WC predicts that the (001) surface of YNbO4 (space group P2/c) (10.5 Å film) (remark: doubtful: it includes the strain energy of another functional's geometry) has a surface energy of 1.01 J/m^2. GGA-PBEsol gives the (100) surface of IrPtGeSi (space group Pmn21) (3.6 Å film) an electronic DOS in a window of about ±0.2 eV centered on the Fermi energy of 0.463 states/eV per atom. GGA-PBEsol gives a neutral Mg vacancy in MgB2Si2 (space group P21/c) (30-atom cell) an electronic DOS in a window of about ±0.4 eV centered on the Fermi energy of 0.301 states/eV per atom. Experiment gives Pd (fcc, Fm-3m) a mean surface energy of 2.1 J/m². LDA predicts that the (111) face of face-centered cubic Pd (8.9 Å thick) (remark: doubtful: it includes the strain energy of another functional's geometry) has a surface energy of 1.94 J/m^2. PET-MAD-S 1.6 (machine-learned potential) gives HfNb2CN2 (space group P-3m1, no. 164) a c44 of 142.3 GPa. PET-OMAD-S (machine-learned potential) gives the (11-20) surface of KNaGe7 (space group P3m1) (9.4 Å film) a surface energy of 0.51 J/m^2. LDA gives the (110) face of bcc Fe (22.0 Å thick) an electronic DOS in a window of about ±0.2 eV centered on the Fermi energy of 1.111 states/eV per atom, a spin polarisation near the Fermi level of 29.62 % and a largest atomic spin magnetic moment of 2.434 μ_B. Experiment gives NaCl (Fm-3m) a surface energy of 0.3 J/m² (single crystal). GGA-PBE predicts that the (110) surface of rock-salt NaCl (space group Fm-3m) (8.1 Å film) has a surface energy of 0.31 J/m^2. LDA predicts that Cs2PbCdBr5Cl (space group Pmmm, no. 47) (remark: doubtful: it includes the strain energy of another functional's geometry) has an energy of mixing ΔE_mix (reference states: Cs2PbCdBr6 and Cs2PbCdCl6, both in space group P4/mmm) of 12.93 meV atom⁻¹. WC predicts that the (100) face of Au2InSb (space group P21/m, no. 11) (11.2 Å thick) (remark: doubtful) has an electronic DOS in a window of about ±0.2 eV centered on the Fermi energy of 0.384 states/eV per atom. PET-OMAD-S (machine-learned potential) predicts that the (010) face of In2GaP2As (space group Imm2, no. 44) (6.1 Å thick) has a surface energy of 0.75 J/m^2. PBE+D3(BJ) predicts that As substituting for Se in β-InSe (space group P63/mmc) (1 in 16) has a cell parameter a of 4.044 Å, a cell parameter along the c axis of 16.53 Å, an average distance from the dopant site to its 3 nearest neighbors of 2.597 Å and a change in cell volume per atom of -0.367 %. r²SCAN predicts that Sc substituting for Mo in a sheet of WMoS3Se (25% Sc) (remark: doubtful: the moment doesn't fit the electron count, so bands are partly filled on this k-mesh) has a net μ_spin per cell of 0.556 μ_B and a largest atomic spin magnetic moment of 0.194 μ_B. LDA gives the (101) face of Hf2Si (space group I4/mcm, no. 140) (4.0 Å thick) an electronic DOS in a window of about ±0.2 eV centered on the Fermi energy of 0.949 states/eV per atom. MACE-MPA-0 (machine-learned potential) gives Ge_Sb (site 5 of 6) in ordered In0.5Ga0.5Sb (space group P3m1, no. 156) (sublattice concentration 1/18) a substitution energy of 0.47 eV. GGA-PBEsol predicts that ZrSi3C4 (space group P3m1) has a cell parameter a of 3.193 Å, a cell parameter along the c axis of 10.64 Å, a crystal density of 3.952 g/cc, a mean NN distance of 1.926 Å and an average distance from Zr to its 4 nearest neighbors of 2.116 Å. MACE-MPA-0 (machine-learned potential) gives NiAgIn (space group P3m1, no. 156) a compression modulus of 102 GPa. GGA-PBEsol gives a sheet of GeH an EA of 3.66 eV. WC gives the (110) face of NiCuAl2 (space group P4/mmm, no. 123) (8.3 Å thick) an electronic DOS in a window of about ±0.2 eV centered on the Fermi energy of 0.375 states/eV per atom. GGA-PBE gives SnSiGe2 (space group P-4m2) an electronic DOS in a window of about ±0.4 eV centered on the Fermi energy of 0.060 states/eV per atom, a polycrystalline shear modulus in the Voigt-Reuss-Hill approximation of 39.11 GPa, an E_VRH of 95.46 GPa and an energy of mixing ΔE_mix (reference states: SnGe and SiGe, both in space group F-43m) of 48.47 meV atom⁻¹. LDA gives H_i^0 in 1T-TiSe2 (27-atom host supercell, Ti-rich regime) (remark: doubtful: it includes the strain energy of another functional's geometry) a formation energy E_f of 0.45 eV. PBE+D3 gives a neutral Te vacancy (site 3 of 6) in a sheet of BiSb3Te6 (20-atom cell, from the pure elements) (remark: doubtful: it includes the strain energy of another functional's geometry) a formation energy E_f of 1.82 eV. rev-vdW-DF2 predicts that the (11-20) face of ordered Mo0.5W0.5N (space group P-6m2, no. 187) (8.5 Å thick) has an electron work function of 4.69 eV. r²SCAN predicts that the (001) face of c-Si (13.6 Å film with H-terminated surfaces) has an ionization potential (IP) of 5.09 eV.